Simulation summary

crystal	symmetry	functional	remark	result
CoCaLiF6	C2/c, monoclinic	r2SCAN+U shifted to the HSE06 gap	-	long-wavelength limit of the optical refractive index n∞ 1.51; high-frequency dielectric constant 2.27; refractive index at 589 nm 1.52; long-wavelength refractive-index anisotropy 0.027; birefringence (λ = 589 nm) 0.030; Vd 38
Ga3Zn5Ca2	Ibam, orthorhombic	r2SCAN meta-GGA	-	bare Drude plasma energy 5.52 eV; minimum unscreened plasma energy over polarizations 5.25 eV; energy of the lowest plasmon mode 12.68 eV; plasmonic figure of merit −ε′/ε″ at 633 nm 0.34; solar energy absorption of an opaque layer 34 %; luminous transmittance of a 10 nm thick film 27 %
BiBa4SbO	Cmcm, orthorhombic	r2SCAN+rVV10	-	mh* (∥ a) 0.26 mₑ; hole effective mass along c 0.26 mₑ; b-axis hole effective mass 9.7 mₑ
AlZn2AuBa	Imm2, orthorhombic	r2SCAN meta-GGA	-	(ρλ)_max (worst transport axis) 21.9 ×10⁻¹⁶ Ω m²
MnRh2Sb	I4/mmm, tetragonal	r2SCAN meta-GGA	-	volume-normalised absorption cross-section of a small spherical particle in water over 400–700 nm 14 μm²/μm³; volume-normalised absorption cross-section of a small spherical particle in water over 700–1350 nm 5.9 μm²/μm³
Co4Ca3As4	I-43m, cubic	r2SCAN meta-GGA	metallic, and in good metals electrons carry most of the heat	bulk/shear modulus ratio 1.76; compressional wave velocity 5.41 km/s; transverse acoustic velocity 3.07 km/s; mean sound velocity vm 3.42 km/s; ΘD 393 K; glass limit of κ_lat 0.96 W m⁻¹ K⁻¹
TlRb5I6	C2/m, monoclinic	r2SCAN+rVV10	-	average Bader charge of Rb 0.82 e; average Bader charge of Tl 0.61 e; average Bader charge of I -0.79 e
UCa2K3O6	C2/m, monoclinic	r2SCAN+U shifted to the HSE06 gap	-	long-wavelength limit of the optical refractive index n∞ 1.80; high-frequency dielectric constant 3.24; refractive index at 589 nm 1.83; long-wavelength refractive-index anisotropy 0.052; birefringence (λ = 589 nm) 0.056; Vd 39
V12IrSi3	Pmmm	r2SCAN meta-GGA	-	bare Drude plasma energy 2.33 eV; energy of the lowest plasmon mode 21.39 eV; plasmonic figure of merit −ε′/ε″ at 633 nm 0.15; solar energy absorption of an opaque layer 35 %; luminous transmittance of a 10 nm thick film 14 %; bandwidth of hyperbolic dispersion 0.00 eV
RaB2O4	Pbcn, orthorhombic	r2SCAN meta-GGA	-	theoretical smallest direct gap including spin–orbit coupling (SOC) 4.80 eV
BiCu2Rb4As	Amm2, orthorhombic	r2SCAN+rVV10	-	n-type DOS effective mass 0.28 mₑ; conduction-band effective DOS at 300 K 3.8e+18 cm⁻³; energy separation between the two lowest conduction bands 0.36 eV; hole effective mass mh* 1.2 mₑ; valence band DOS mass 3.3 mₑ; effective density of states for holes at T = 300 K 1.5e+20 cm⁻³
Ti2F13	P-1, triclinic	r2SCAN+rVV10	-	spin polarization of the current -100 %